DFT results

compound; symmetry; case; functional; remark; ΔE_sub [eV]
MgCd₅SeTe₅; Pm; substitutional arsenic on the tellurium site (site 1 of 5), sublattice concentration 1/10; SCAN+rVV10; doubtful: it includes the strain energy of another functional's geometry; 1.5
L12 Ni₃Fe; -; substitutional platinum on the nickel site, sublattice concentration 1/24; r²SCAN; -; -0.3
L12 Pt₃In; Pm-3m; substitutional copper on the platinum site, sublattice concentration 1/24; GGA-PBEsol; -; 0.1
Ti₃Hf₂C₂N₃; R-3m; substitutional tungsten on the hafnium site, sublattice concentration 1/8; r2SCAN+SOC; -; 2.8
niobium hemicarbide; P-3m1; substitutional yttrium on the niobium site, sublattice concentration 1/18; GGA-PBEsol; -; 1.5
Ti12ZnGa3; P4/mmm; Ge substituting for Ga (site 2 of 2), 1 in 6; r²SCAN; -; -0.3
Hf2ZrSnSe8; P3m1; In substituting for Sn, 1 in 4; PET-OMat-S+D3(BJ) (machine-learned potential); -; 0.4
Ni3Si; Pm-3m; Rh substituting for Ni, 1 in 24; WC; doubtful: it includes the strain energy of another functional's geometry; 0.3
2H-gallium monophosphide; -; substitutional tantalum on the gallium site, sublattice concentration 1/18; GGA-PBEsol; -; 2.3
Sn₃PtS₇Se; Cm; substitutional indium on the tin site (next to 6 S), sublattice concentration 1/6; PET-OMat-S (machine-learned potential); -; 0.5
cesium magnesium triiodide; P6₃/mmc; substitutional sulfur on the iodine site, sublattice concentration 1/18; GGA-PBEsol; -; 2.0
Co₂FeSi; Fm-3m; substitutional ruthenium on the cobalt site, sublattice concentration 1/16; r²SCAN; -; 0.1